With transition-state theory on rev-vdW-DF2//r2SCAN+rVV10 (no better than guessing on published processes), we obtain for the initial uptake of bis(ethylcyclopentadienyl)ruthenium after the inhibitor butanal (100 Pa; a layer with a one-molecule gap in each cell wherever it stays) on bare W(110) against SiOCH (modelled by methylated amorphous SiO2 with 2.8 Si-CH3 and 1.4 OH per nm²) (precursor gas at 10 Pa) (remark: this method missed its lab check on sticking probabilities; first steps on ideal surfaces, not a film's selectivity; one patch of a glass that a learned potential made; the slab may have a lower form; this approach missed its lab check on selectivity; uptake on SiOCH may be too high; uptake on W(110) may be too high) a log10 of the uptake rate on W(110) over that on SiOCH (250 °C) of 14.8 and a log10 of the uptake rate on W(110) over that on SiOCH (350 °C) of 11.7.